Simulation summary

crystal & symmetry & system & method & remark & average outward relaxation of the first-neighbor shell around the defect [angstrom] & maximum change in position of a host atom [angstrom] \\
\hline
monoclinic Ti3Cu2O8 & #12 & neutral titanium vacancy defect (site 1 of 2), periodic cell with 26 atoms & r2SCAN meta-GGA & not the ground state & 0.165 & 0.288 \\
tetragonal GaMnGe & #139 & neutral germanium vacancy defect, periodic cell with 30 atoms & r2SCAN meta-GGA & - & -0.048 & 0.127 \\
monoclinic Al3Ga2BAs6 & #6 & neutral aluminum vacancy defect (site 2 of 3), periodic cell with 24 atoms & r2SCAN meta-GGA & - & -0.085 & 0.221 \\
hexagonal SnGa5Sr3Ba2 & #187 & neutral gallium vacancy defect (3-fold site), periodic cell with 33 atoms & DFT (PBEsol) & - & -0.130 & 0.138 \\
tetragonal Au2NiMo & #99 & neutral molybdenum vacancy defect, periodic cell with 32 atoms & r2SCAN meta-GGA & - & -0.055 & 0.127 \\
monoclinic ZrSc3O & #8 & neutral zirconium vacancy defect (12-fold site), periodic cell with 30 atoms & r2SCAN meta-GGA & - & 0.047 & 0.110 \\
tetragonal Ir3Mn & #139 & neutral iridium-on-manganese antisite, periodic cell with 32 atoms & r2SCAN meta-GGA & - & 0.003 & 0.023 \\
NiAu4Cu3 & Pmmm & neutral Ni vacancy, 32-atom cell & r2SCAN meta-GGA & - & -0.013 & 0.056 \\
tetragonal BiAuPd14 & #123 & neutral palladium vacancy defect (site 1 of 5), periodic cell with 32 atoms & r2SCAN meta-GGA & - & -0.053 & 0.084 \\
triclinic Nb5TaAs2P4 & #1 & neutral arsenic-on-niobium antisite (site 5 of 5), periodic cell with 48 atoms & r2SCAN meta-GGA & - & 0.051 & 0.158 \\
cubic AlFeCr2 & #216 & neutral iron-on-chromium antisite (next to 4 Al and 4 Cr), periodic cell with 32 atoms & DFT (PBEsol) & doubtful & -0.013 & 0.050 \\
Cu4SnSb & F-43m & neutral Sb-on-Cu antisite, 24-atom cell & r2SCAN meta-GGA & - & 0.112 & 0.428 \\
rhombohedral BiCo2MgO6 & #146 & neutral cobalt-on-magnesium antisite, periodic cell with 40 atoms & r2SCAN meta-GGA & - & -0.035 & 0.113 \\
Co4GaAl3 & Pmmm & neutral Al vacancy (site 1 of 2), 32-atom cell & r2SCAN meta-GGA & - & -0.005 & 0.048 \\
monoclinic Zn5CdSSe5 & #8 & neutral zinc vacancy defect (site 2 of 5), periodic cell with 36 atoms & r2SCAN meta-GGA & - & -0.027 & 0.086 \\
Ca2Y3S6 & C2/m & neutral Ca-on-Y antisite (site 1 of 2), 33-atom cell & r2SCAN meta-GGA & - & 0.048 & 0.060 \\
cubic PdPt6Mg & #225 & neutral platinum vacancy defect, periodic cell with 32 atoms & r2SCAN meta-GGA & - & -0.048 & 0.115 \\
tetragonal AlGaTi & #141 & neutral aluminum vacancy defect, periodic cell with 24 atoms & r2SCAN meta-GGA & - & -0.030 & 0.073 \\
tetragonal ordered NbW0.5Mo0.5 & #123 & neutral tungsten-on-molybdenum antisite, periodic cell with 32 atoms & r2SCAN meta-GGA & - & 0.005 & 0.008 \\
MgZnSSe & P63mc & neutral Mg-on-Zn antisite, 32-atom cell & r2SCAN meta-GGA & - & 0.068 & 0.094 \\
monoclinic In4CdSb4Se & #8 & neutral antimony-on-indium antisite (site 4 of 4), periodic cell with 30 atoms & DFT (PBEsol) & - & 0.125 & 0.185 \\
MgZn6Se7 & R3m & neutral Se vacancy (site 6 of 7), 42-atom cell & r2SCAN meta-GGA & - & -0.096 & 0.917 \\
tetragonal ordered InAs0.25Sb0.75 & #121 & neutral indium-on-antimony antisite (site 2 of 2), periodic cell with 32 atoms & r2SCAN meta-GGA & - & 0.019 & 0.094 \\
Mn2SCl2 & C2/m & neutral Cl-on-S antisite, 30-atom cell & r²SCAN+rVV10 & - & 0.161 & 0.176 \\